formula; method; result
Zn0.25Cd0.75S/ZnS0.75Se0.25 heterostructure grown on GaAs(001); HSE06 + spin-orbit coupling; "CBO (ZnS0.75Se0.25 relative to Zn0.25Cd0.75S) 0.748 eV; VBO (Zn0.25Cd0.75S relative to ZnS0.75Se0.25) -0.312 eV; calculated energy gap of Zn0.25Cd0.75S 2.288 eV; calculated energy gap of ZnS0.75Se0.25 2.725 eV"
AlAs0.125Sb0.875/In0.125Al0.875As0.3125Sb0.6875 heterostructure grown on InAs(001); HSE06 + spin-orbit coupling; "CBO (In0.125Al0.875As0.3125Sb0.6875 relative to AlAs0.125Sb0.875) -0.063 eV; VBO (AlAs0.125Sb0.875 relative to In0.125Al0.875As0.3125Sb0.6875) 0.014 eV; calculated energy gap of AlAs0.125Sb0.875 1.497 eV; calculated energy gap of In0.125Al0.875As0.3125Sb0.6875 1.448 eV"